Calculated properties

When Ag1 Cd1 Na1 S4 Sn1 [I-4] is calculated with PBEsol, the bulk modulus B is 47 GPa.

We ran HSE06 on Al3 Ru2 [I4/mmm] (applied [100]–[001] shear of +3.38%) (remark: without LO-TO splitting) and found that its highest phonon wavenumber at q = 0 (without LO–TO splitting) is 423 1/cm.

When O2 Rb1 Sc1 [P4/nmm] (pressure: 3 GPa) is calculated with r2SCAN, the ε_s is 8.

We ran rSCAN on As1 Ca1 Cs1 [P4/nmm] and found that its V/N is 37 Å^3/atom.